Calculated properties

At the PBEsol level, Ag2Al5 (space group R-3m) shows a unit cell dimension a of 2.872 angstrom and a cell length c of 47.77 angstrom.

At the PBE level, In2GaAlN4 (space group I-4) shows a unit cell dimension a of 4.782 angstrom, a cell length c of 9.374 angstrom, a theoretical density of 5.925 g/cm3, an average nearest-neighbor distance ⟨dNN⟩ of 1.988 angstrom and an average nearest-neighbor distance around Al (CN = 4) of 1.913 angstrom.